Computed values

When a freestanding Hf0.5Zr0.5O2 membrane with (011) faces and 8 cation layers, derived from the polar oIII polymorph (Pca2_1) (spontaneous polarization along c, Hf and Zr on alternating atomic planes, substitutional NH on O sites at 1 per 37 Å² of each surface) is calculated with LDA on r2SCAN+rVV10 geometries (remark: not checked against measurements), the energy of the crystal that it was cut from relative to the bulk monoclinic (P21/c) phase is 43.3 meV per cation.